First-principles data

Formula & Space group & System & Theory & Remark & Result \\
\hline
Pt_4 on clean GaN(10$\bar{1}$0) & - & unreacted with the surface & r2SCAN+rVV10 & this method missed its lab check & energy of the heaped or upright form less the flat-lying form 0.16 eV \\
low-density amorphous InGaZnO$_{4}$ (5.53 g/cm³) & - & O atom (bonded to 1 In, 1 Ga and 1 Zn at 1.81 to 2.16 Å), pristine, quenched model 1 & r2SCAN with semicore states & such values missed their lab check; a learned potential made the glass; the sign means little, as η is near 1 & ¹⁷O quadrupole coupling constant (C_Q) -3.42 MHz \\
BCl adsorbed on the Mo(110) surface precovered with 23.2 × 10^14 B atoms/cm² & - & slab area 1.12 × 10⁻¹⁴ cm² per cell & optB88-vdW//rev-vdW-DF2 & the same calculation in rev-vdW-DF2 missed its lab check on clean surfaces & formation energy referenced to gas-phase BH$_{3}$, HCl and H$_{2}$ -2.41 eV; shift in adsorption energy vs. the clean surface (positive if weaker) -0.09 eV \\
C & Fd-3m & As on C's site next to N on C's site, charge 0, Cs symmetry & PBEsol at r2SCAN's lattice & further local modes may be missing & average distance between the defect N atom and 2 neighboring C atoms 1.375 angstrom \\
P-doped amorphous SiO2 (PSG) with eight Si atoms for every P atom (simulation cell Si$_{32}$P$_{4}$O$_{74}$) & - & reaction P-O + NH3 → P-NH2 + H-O of one molecule with one P-O bond, for cleavage of one typical 1.56 Å bond between the P under attack (bound to 4 O) and the departing O (bound to 1 P and 1 Si, bond angle 143°) & transition-state theory on r2SCAN+rVV10 & not checked against measurements; the glass is a bond-switching model; other bonds change too; the highest of 2 saddles; the H passes by way of another atom; includes the molecule's move from another atom, where it may react more easily; a higher saddle may lie on the way; no tunnelling or back reaction & decadic logarithm of the kinetic prefactor in s⁻¹ with the zero-point vibrational term at 25 °C 15.1; log10 of the reaction rate constant k in s⁻¹ at 400 °C, starting from the molecular precursor state beside the bond -1.7; decadic logarithm of the kinetic prefactor in s⁻¹ with the zero-point vibrational term at 400 °C 13.8; log10 of the reaction rate constant k in s⁻¹ at 900 °C, starting from the molecular precursor state beside the bond 4.6; decadic logarithm of the kinetic prefactor in s⁻¹ with the zero-point vibrational term at 900 °C 13.4 \\
In-doped polar orthorhombic HfO$_{2}$ (Pca2₁) with In on 6.25% of cation sites and charge-compensating vacancies on 1.56% of O sites & - & film orientation (001), -2% biaxial strain, Hf$_{30}$In$_{2}$O$_{63}$ simulation cell, one quasi-random structure & r2SCAN+rVV10 & - & volume/cation 32.41 Å3; mean displacement of the anions along the polar axis from the cubic fluorite positions 0.279 angstrom; mean in-plane stress (tensile positive) -10.2 GPa \\
gas-phase reaction HfI4 + Si(NH2)4 → Hf(NH2)I3 + SiI(NH2)3 & - & second reactant: a molecular model of an amino group; surface modeled: silicon nitride & transition-state theory with Eckart tunneling on ωB97M-V//ωB97X-D3(BJ) & not checked against measurements; the pair has a much lower bound form, so the molecule may stay on the site instead; another of the model's groups binds in the highest saddle, which may lie too low; overstated, as the saddle lies below the reactants; the pair may be trapped as a complex & base-10 logarithm of the high-pressure-limit probability of reaction per collision at 100 °C -1.1; base-10 logarithm of the high-pressure-limit probability of reaction per collision at 200 °C -0.7; base-10 logarithm of the high-pressure-limit probability of reaction per collision at 300 °C -1.6; base-10 logarithm of the high-pressure-limit probability of reaction per collision at 400 °C -2.3 \\
gas-phase ligand exchange Cu(P(CH3)3)(acac) + AlH3 → CuH(P(CH3)3) + AlH2(acac) & - & acac: acetylacetonate & ωB97X-D3(BJ) & - & relative entropy ΔS of the singlet TS in step 2 of 2 at 298 K and 1 bar (separated reactants as zero) -175.2 J/(mol K); ΔE$_{ZPE}$ (separated reactants → transition state of singlet step 2 of 2) 12.4 kJ mol⁻¹ \\